Calculated properties

MgO in Fm-3m, +2% biaxial strain in the (111) plane, other dimensions held; PBEsol; energy difference ΔE with respect to the unstrained lattice: 8.824 meV/atom; average in-plane stress (tensile positive): 7.660 GPa
B3 zinc monoxide, [111] axis strained by -4.5%, remaining dimensions unchanged; Tersoff (force field); energy difference ΔE with respect to the unstrained lattice: 16.93 meV/atom; stress along the uniaxial loading direction (positive for tension): -10.35 GPa
cubic sodium monosulfide, (001)-plane biaxial strain: +2%, cell clamped out of plane; LDA; energy difference ΔE with respect to the unstrained lattice: 4.344 meV/atom; average in-plane stress (tensile positive): 1.522 GPa
zirconium(IV) oxide (ZrO$_2$) in P4$_2$/nmc, #137, +1% uniaxial strain parallel to [110]; PBEsol; energy difference ΔE with respect to the unstrained lattice: 1.353 meV/atom; stress along the uniaxial loading direction (positive for tension): 4.205 GPa
2H-stannic sulfide, (0001)-plane biaxial strain: +0.75%; MACE-MPA-0+D3(BJ) (machine-learned potential); energy difference ΔE with respect to the unstrained lattice: 1.397 meV/atom; average in-plane stress (tensile positive): 1.316 GPa
O3-NaO$_2$Rh, (11-20)-plane biaxial strain: +1%; PBE; energy difference ΔE with respect to the unstrained lattice: 1.632 meV/atom; average in-plane stress (tensile positive): 2.271 GPa
β-elemental tin in I4$_1$/amd, #141, (001)-plane biaxial strain: +4.5%; GFN1-xTB (tight binding); energy difference ΔE with respect to the unstrained lattice: 65.72 meV/atom; average in-plane stress (tensile positive): 9.604 GPa
AsB$_2$Sb in P-4m2, #115, (001)-plane biaxial strain: -2.25%, cell clamped out of plane; PET-OMAD-S+D3(BJ) (machine-learned potential); energy difference ΔE with respect to the unstrained lattice: 14.27 meV/atom; average in-plane stress (tensile positive): -7.002 GPa
rock salt cadmium monoxide, (111)-plane biaxial strain: -0.75%; PBE+D3(BJ); energy difference ΔE with respect to the unstrained lattice: 0.873 meV/atom; average in-plane stress (tensile positive): -1.432 GPa
layered lithium cobalt dioxide, (10-10)-plane biaxial strain: -3%; PBEsol+U; energy difference ΔE with respect to the unstrained lattice: 16.90 meV/atom; average in-plane stress (tensile positive): -11.33 GPa
C$_2$SiZr in R3m, #160, +2.25% uniaxial strain parallel to [0001]; SevenNet-l3i5 (machine-learned potential); energy difference ΔE with respect to the unstrained lattice: 4.990 meV/atom; stress along the uniaxial loading direction (positive for tension): 5.157 GPa
common salt (NaCl), (001)-plane biaxial strain: +0.75%; LDA; energy difference ΔE with respect to the unstrained lattice: 0.585 meV/atom; average in-plane stress (tensile positive): 0.588 GPa
B1 barium monoselenide, (001)-plane biaxial strain: -1.5%; PBE; energy difference ΔE with respect to the unstrained lattice: 5.159 meV/atom; average in-plane stress (tensile positive): -1.482 GPa
hexagonal close-packed lutecium, (0001)-plane biaxial strain: +3%, cell clamped out of plane; MACE-MPA-0 (machine-learned potential); energy difference ΔE with respect to the unstrained lattice: 18.28 meV/atom; average in-plane stress (tensile positive): 3.179 GPa
BeS$_2$Zn in P3m1, #156, (0001)-plane biaxial strain: +3%, cell clamped out of plane; PBEsol; energy difference ΔE with respect to the unstrained lattice: 16.56 meV/atom; average in-plane stress (tensile positive): 5.335 GPa
fcc calcium metal in Fm-3m, #225, (111)-plane biaxial strain: +1%; r2SCAN; energy difference ΔE with respect to the unstrained lattice: 1.097 meV/atom; average in-plane stress (tensile positive): 0.414 GPa
wurtzite InN in P63mc, +1.5% biaxial strain in the (0001) plane; PET-MAD-S 1.6 (machine-learned potential); energy difference ΔE with respect to the unstrained lattice: 5.419 meV/atom; average in-plane stress (tensile positive): 3.643 GPa
α-GeTe in R3m, -2% uniaxial strain along [1-100]; PBE; energy difference ΔE with respect to the unstrained lattice: 2.337 meV/atom; stress along the uniaxial loading direction (positive for tension): -1.250 GPa
antifluorite dirubidium sulfide, (110)-plane biaxial strain: +2.4%, cell clamped out of plane; PBEsol; energy difference ΔE with respect to the unstrained lattice: 3.955 meV/atom; average in-plane stress (tensile positive): 0.882 GPa
KTaO3 in Pm-3m, -1.5% uniaxial strain along [001]; r2SCAN; energy difference ΔE with respect to the unstrained lattice: 4.295 meV/atom; stress along the uniaxial loading direction (positive for tension): -7.065 GPa
rock salt strontium monosulfide in Fm-3m, #225, +1.5% [001]/[110] shear strain; CHGNet 0.3.0 (machine-learned potential); energy difference ΔE with respect to the unstrained lattice: 0.221 meV/atom; shear stress: 0.169 GPa
AlBN2 in R3m, -3% biaxial strain in the (11-20) plane; PET-OMAD-S (machine-learned potential); energy difference ΔE with respect to the unstrained lattice: 26.77 meV/atom; average in-plane stress (tensile positive): -17.95 GPa
aluminium nitride (AlN), (10-10)-plane biaxial strain: +1%, cell clamped out of plane; MEAM (force field); energy difference ΔE with respect to the unstrained lattice: 3.312 meV/atom; average in-plane stress (tensile positive): 4.956 GPa
zinc blende cadmium monosulfide in F-43m, #216, (110)-plane biaxial strain: +2.25%; LDA; energy difference ΔE with respect to the unstrained lattice: 6.959 meV/atom; average in-plane stress (tensile positive): 2.197 GPa
rutile zinc(II) fluoride, (001)-plane biaxial strain: +3%; PBEsol; energy difference ΔE with respect to the unstrained lattice: 7.326 meV/atom; average in-plane stress (tensile positive): 3.679 GPa
B$_2$NP in I-42d, #122, (110)-plane biaxial strain: +1.5%; GFN1-xTB (tight binding); energy difference ΔE with respect to the unstrained lattice: 7.052 meV/atom; average in-plane stress (tensile positive): 8.462 GPa
wurtzite zinc monosulfide in P6$_3$mc, #186, (0001)-plane biaxial strain: +0.75%; PET-OMAD-S (machine-learned potential); energy difference ΔE with respect to the unstrained lattice: 1.021 meV/atom; average in-plane stress (tensile positive): 1.108 GPa
NiP$_4$Si$_3$ in I-42m, #121, (001)-plane biaxial strain: -1%; PBEsol; energy difference ΔE with respect to the unstrained lattice: 1.963 meV/atom; average in-plane stress (tensile positive): -1.799 GPa
AlN$_2$Y in P3m1, #156, (0001)-plane biaxial strain: -1%; PET-OMat-S (machine-learned potential); energy difference ΔE with respect to the unstrained lattice: 1.550 meV/atom; average in-plane stress (tensile positive): -1.751 GPa
rhombohedral Sb in R-3m, -0.5% uniaxial strain along [1-100]; MACE-MPA-0 (machine-learned potential) (remark: doubtful: it relaxed to a cell whose proportions differ from the given one's by over 8%); energy difference ΔE with respect to the unstrained lattice: 0.108 meV/atom; stress along the uniaxial loading direction (positive for tension): -0.216 GPa
ZnAl2O4 spinel in Fd-3m, +0.8% uniaxial strain along [001]; LDA; energy difference ΔE with respect to the unstrained lattice: 0.359 meV/atom; stress along the uniaxial loading direction (positive for tension): 1.563 GPa
In$_3$La in Pm-3m, #221, +3% uniaxial strain parallel to [110]; PET-OMAD-S (machine-learned potential); energy difference ΔE with respect to the unstrained lattice: 4.344 meV/atom; stress along the uniaxial loading direction (positive for tension): 1.752 GPa